compound & symmetry & system & functional & remark & result \\
\hline
CrB$_{4}$ & Immm & (010)-plane biaxial strain: +1% & GGA-PBEsol & - & density of states within about 0.2 eV of the Fermi energy 0.107 states/eV per atom; strain energy E$_{s}$ 3.346 meV per atom; avg. in-plane stress (+ = tension) 7.766 GPa \\
Ti2PSn & P63/mmc & on the lattice of Ti2BSn & GGA-PBE & - & density of states within about 0.2 eV of the Fermi energy 0.636 states/eV per atom \\
CrNbS$_{4}$ & P-6m2 & - & r2SCAN+rVV10 & doubtful & density of states within about 0.2 eV of the Fermi energy 0.443 states/eV per atom \\
Pt$_{2}$Ni$_{2}$GeSi$_{3}$ & Pm & +1.5% [100] uniaxial strain, lateral dimensions fixed & GGA-PBE & - & density of states within about 0.2 eV of the Fermi energy 0.266 states/eV per atom; strain energy E$_{s}$ 2.425 meV per atom; longitudinal stress in uniaxial tension (+) or compression (−) 3.758 GPa \\
LaNi2P2 & I4/mmm & on the lattice of LaNi2Ge2 & r²SCAN & - & density of states within about 0.2 eV of the Fermi energy 0.533 states/eV per atom \\
β-Nb$_{2}$N & - & (0001)-plane biaxial strain: -2.4% & WC & doubtful: the k-mesh, or the interpolation on it, may be too coarse & density of states within about 0.2 eV of the Fermi energy 0.365 states/eV per atom \\
Cu$_{2}$NiSn & Fm-3m & - & LDA & - & density of states within about 0.2 eV of the Fermi energy 0.400 states/eV per atom; ⟨v$_{F}$⟩ 7.884 10⁵ m/s \\
PdNi & R-3m & - & WC & - & density of states within about 0.2 eV of the Fermi energy 1.515 states/eV per atom; ⟨v$_{F}$⟩ 3.014 10⁵ m/s; spin polarisation near the Fermi level -75.78 %; max. atomic spin moment m$_{s}$ 0.816 μ_B \\
ordered InTe$_{0.6}$S$_{0.4}$ & I4/mmm & -3% [100] uniaxial strain & PBE+D4 & - & density of states within about 0.2 eV of the Fermi energy 0.386 states/eV per atom \\
MgPt$_{3}$N$_{3}$F$_{3}$ & Pm & (001)-plane biaxial strain: -3% & GGA-PBE & - & density of states within about 0.2 eV of the Fermi energy 0.322 states/eV per atom; strain energy E$_{s}$ 28.51 meV per atom; avg. in-plane stress (+ = tension) -10.21 GPa \\
SrCaAl$_{2}$O$_{6}$ & P4/mmm & under 9 GPa pressure & GGA-PBE & - & density of states within about 0.2 eV of the Fermi energy 0.629 states/eV per atom \\
HfSi & Fm-3m & - & GGA-PBE & - & density of states within about 0.2 eV of the Fermi energy 0.263 states/eV per atom; ⟨v$_{F}$⟩ 4.462 10⁵ m/s \\
WMo$_{2}$Al & Ama2 & -2.4% [001] uniaxial strain & LDA & - & density of states within about 0.2 eV of the Fermi energy 0.437 states/eV per atom \\
TiVSi$_{4}$ & Amm2 & +2.4% equibiaxial strain in (010), other strain components zero & GGA-PBE & - & density of states within about 0.2 eV of the Fermi energy 0.528 states/eV per atom \\
YAg$_{2}$ & I4/mmm & keeping the ScAg$_{2}$ lattice & r²SCAN & - & density of states within about 0.2 eV of the Fermi energy 0.351 states/eV per atom; ⟨v$_{F}$⟩ 6.365 10⁵ m/s \\
Zr2NbCN2 & Pm & - & GGA-PBEsol & - & density of states within about 0.2 eV of the Fermi energy 0.538 states/eV per atom \\
Co$_{2}$NiCu$_{2}$ & R3m & (0001)-plane biaxial strain: -1.5% & LAK & - & density of states within about 0.2 eV of the Fermi energy 0.600 states/eV per atom; spin polarisation near the Fermi level -56.43 %; max. atomic spin moment m$_{s}$ 1.904 μ_B \\
A15 Ti$_{3}$Au & - & - & revTPSS & - & density of states within about 0.2 eV of the Fermi energy 0.975 states/eV per atom \\
SnCd2Se3 & I4/mmm & - & GGA-PBE & - & density of states within about 0.2 eV of the Fermi energy 0.191 states/eV per atom \\
CSi7 & P-43m & - & GGA-PBEsol & doubtful & density of states within about 0.2 eV of the Fermi energy 0.057 states/eV per atom \\
ZrSeTe & P6$_{3}$mc & - & LDA & - & density of states within about 0.2 eV of the Fermi energy 0.278 states/eV per atom \\
TiNbCo$_{4}$ & F-43m & - & LDA (VWN) & - & density of states within about 0.2 eV of the Fermi energy 1.453 states/eV per atom \\
LaRu$_{2}$P$_{2}$ & I4/mmm & - & GGA-PBE & - & density of states within about 0.2 eV of the Fermi energy 0.537 states/eV per atom \\
Ti2PtNiSi4 & Pm & -1.6% biaxial strain in the (001) plane & PW91 & - & density of states within about 0.2 eV of the Fermi energy 0.404 states/eV per atom \\
Nb4W3Mo & Pm & -3% biaxial strain in the (001) plane & optB88-vdW & - & density of states within about 0.2 eV of the Fermi energy 0.566 states/eV per atom \\
Cs$_{2}$AuF$_{4}$ & I4/mmm & - & GGA-PBE & - & density of states within about 0.2 eV of the Fermi energy 0.364 states/eV per atom \\
ordered Sn$_{0.5}$Ge$_{0.5}$ & Pmna & (001)-plane biaxial strain: -0.5% & r²SCAN & - & density of states within about 0.2 eV of the Fermi energy 0.070 states/eV per atom; strain energy E$_{s}$ 0.524 meV per atom; avg. in-plane stress (+ = tension) -0.466 GPa \\
NiCuAl$_{2}$ & Imm2 & +1% [001] uniaxial strain & MS2 & - & density of states within about 0.2 eV of the Fermi energy 0.383 states/eV per atom; ⟨v$_{F}$⟩ 6.599 10⁵ m/s \\
TiTaVSi$_{6}$ & P2 & +2% [010] uniaxial strain & GGA-PBEsol & - & density of states within about 0.2 eV of the Fermi energy 0.312 states/eV per atom; strain energy E$_{s}$ 7.006 meV per atom; longitudinal stress in uniaxial tension (+) or compression (−) 8.351 GPa \\
VFe3N & P4/mmm & -1.5% biaxial strain in the (110) plane, other dimensions held & LDA & - & density of states within about 0.2 eV of the Fermi energy 1.040 states/eV per atom; spin polarisation near the Fermi level 11.46 %; max. atomic spin moment m$_{s}$ 2.038 μ_B \\
Nb$_{2}$W$_{3}$ & I4/mmm & - & LDA & - & density of states within about 0.2 eV of the Fermi energy 0.524 states/eV per atom \\
TaCo$_{3}$ & Pm-3m & keeping the TaRu$_{3}$ lattice & LDA & - & density of states within about 0.2 eV of the Fermi energy 1.089 states/eV per atom; ⟨v$_{F}$⟩ 1.988 10⁵ m/s; spin polarisation near the Fermi level -73.40 %; max. atomic spin moment m$_{s}$ 0.756 μ_B \\